unsupported (010) nanosheet comprising 6 cationic layers of m-ZrO₂ (P21/c), with 1 NH3 taken up on each face per 27 Å² cell | r²SCAN+rVV10 (remark: not checked against measurements) | surface stress component parallel to the 5.13 Å lattice vector (positive = tensile): -0.01 N/m | tension-positive surface stress at right angles to the cell's 5.13 Å side: 1.70 N/m | unsigned shear surface stress along the cell's 5.13 Å side: 1.11 N/m